Calculated properties

Q: What does BEEF-vdW give for a Fe-on-Co substitution in CoRu$_3$Y$_2$Si$_4$ [P$\bar{4}$m2] (1 in every 4 substituted)?
A: The density of electronic states g(E) within roughly 0.4 eV on either side of the Fermi level is 0.542 states/eV per atom.